## free-standing (111) slab of polar orthorhombic (Pca21) ZrO₂ with 8 cation layers, polar axis along c, 4 O per surface replaced by 2 F each, per 46 Å² cell
r²SCAN+rVV10 results
remark: not checked against measurements; the k-mesh can miss a band edge
ionisation energy (polarization's positive face): 7.36 eV
ionisation energy (polarization's negative face): 9.26 eV
electron affinity (polarization's positive face): 4.42 eV
electron affinity (polarization's negative face): 6.32 eV
theoretical band gap (counting any surface states): 2.9 eV